* isolated slab with 4 metal-atom layers built from bulk non-polar Pbcn ZrO2 in the (100) orientation, Miller indices referred to a 5.0 × 5.6 × 5.2 Å cell, clean surface: r²SCAN+rVV10 (remark: not checked against measurements; the Pbcn crystal isn't quite a minimum; the film left that phase as it relaxed, and what it became depends on the search; the k-mesh can miss a band edge) ionization energy averaged over both surfaces 7.68 eV, E_vac − E_CBM averaged over both faces 3.66 eV, calculated E_gap (counting any surface states) 4.02 eV